Simulation summary

Q: What does r2SCAN meta-GGA give for Li2TlGaS4 (I-4) (on the lattice of Li2TlGaSe4) (remark: without LO-TO splitting)?
A: The maximum zone-center phonon frequency (no LO-TO splitting) is 297 1/cm.

Task: estimate the HISS+SOC result for rock salt HfC (Fm-3m) (remark: without LO-TO splitting).
Answer: maximum zone-center phonon frequency (no LO-TO splitting) 412 1/cm

Task: estimate the PET-MAD-S 1.6 (machine-learned potential) result for TlPF6 (R-3) (remark: without LO-TO splitting).
Answer: maximum zone-center phonon frequency (no LO-TO splitting) 789 1/cm

Q: What does BEEF-vdW give for Ga2In3As4Sb (R3m) (remark: without LO-TO splitting)?
A: The maximum zone-center phonon frequency (no LO-TO splitting) is 239 1/cm.

Task: estimate the DFT-LDA result for HgNa2Te2 (I4/mmm) (remark: without LO-TO splitting).
Answer: maximum zone-center phonon frequency (no LO-TO splitting) 224 1/cm

Task: estimate the r2SCAN meta-GGA result for CuPbBi (F-43m) (remark: without LO-TO splitting).
Answer: maximum zone-center phonon frequency (no LO-TO splitting) 93 1/cm

Q: What does DFT (PBEsol) give for CrMo3 (Immm) (+2% biaxial strain in the (001) plane) (remark: without LO-TO splitting)?
A: The maximum zone-center phonon frequency (no LO-TO splitting) is 285 1/cm.

Task: estimate the DFT (PBEsol) result for ZnNiPdCa2 (Imm2) (at 10 GPa) (remark: without LO-TO splitting).
Answer: maximum zone-center phonon frequency (no LO-TO splitting) 266 1/cm

Task: estimate the r2SCAN meta-GGA result for Ca3Na3P2Sb (P-62m) (remark: without LO-TO splitting).
Answer: maximum zone-center phonon frequency (no LO-TO splitting) 248 1/cm

Q: What does HSE06 hybrid DFT give for Zr3Au2Ga (P4/mmm) (remark: without LO-TO splitting)?
A: The maximum zone-center phonon frequency (no LO-TO splitting) is 213 1/cm.

Q: What does DFT (PBEsol) give for GeSnS2 (C2/m) (remark: without LO-TO splitting)?
A: The maximum zone-center phonon frequency (no LO-TO splitting) is 242 1/cm.

Q: What does HSE06 hybrid DFT give for PbHf2 (I4/mmm) (remark: without LO-TO splitting)?
A: The maximum zone-center phonon frequency (no LO-TO splitting) is 154 1/cm.

Q: What does DFT (PBEsol) give for NbAlO4 (I41md) (remark: without LO-TO splitting)?
A: The maximum zone-center phonon frequency (no LO-TO splitting) is 848 1/cm.

Q: What does HSE06 hybrid DFT give for Li5Pd (P-62m) (on the lattice of Mg5Pd) (remark: without LO-TO splitting)?
A: The maximum zone-center phonon frequency (no LO-TO splitting) is 369 1/cm.

Task: estimate the HISS result for TlAgSe2 (R-3m) (remark: without LO-TO splitting).
Answer: maximum zone-center phonon frequency (no LO-TO splitting) 141 1/cm

Task: estimate the r2SCAN meta-GGA result for ScRbS2 (P-3m1) (remark: without LO-TO splitting).
Answer: maximum zone-center phonon frequency (no LO-TO splitting) 334 1/cm